Simulation summary

Compound; Space group; Case; Functional; Remark; Result
Sc3Zr3MnSb2; P-62m, No. 189; -; HSE06 hybrid DFT; -; "D(E) averaged from about 0.4 eV below to about 0.4 eV above E_F 0.581 states/eV per atom; near-E_F spin polarization 57.82 %; G_H 46.24 GPa; E_Hill 116.9 GPa; elastic stiffness coefficient c11 152.4 GPa; elastic stiffness coefficient c12 74.31 GPa"
Hf6IrSb2; P31m; Pb substituting for Sb, 1 in 6; HSE06 hybrid DFT; -; D(E) averaged from about 0.4 eV below to about 0.4 eV above E_F 0.484 states/eV per atom
EuGa4; I4/mmm; neutral Ga-on-Eu antisite, 25-atom cell; r2SCAN meta-GGA; doubtful; D(E) averaged from about 0.4 eV below to about 0.4 eV above E_F 0.618 states/eV per atom
ScTiCu4GaAl; P4/mmm, No. 123; Pb substituting for Al (Pb_Al), 1 in 4; r2SCAN meta-GGA; -; D(E) averaged from about 0.4 eV below to about 0.4 eV above E_F 0.301 states/eV per atom